Calculated properties

orthorhombic chromium(III) molybdate by r²SCAN+U → magnetic moment 0.00 μB per atom
BFe4P (P4/mcc) by DFT (r2SCAN) → magnetic moment 1.60 μB per atom